Simulation summary

crystal & symmetry & case & functional & remark & vacuum work function [eV] \\
\hline
(110)-oriented CoNiCuAl surface & F$\bar{4}$3m & film 7.9 angstroms in thickness & LDA & doubtful & 5.05 \\
(101)-oriented BaMgAu surface & P4/nmm & film 11.9 angstroms in thickness & r²SCAN & - & 3.31 \\
(100)-oriented W$_2$IrRh surface & I4/mmm & film 9.7 angstroms in thickness & HSEsol & - & 4.72 \\
(100)-oriented SrAuBi$_2$ surface & P4/nmm & film 4.7 angstroms in thickness & r2SCAN+SOC & - & 3.78 \\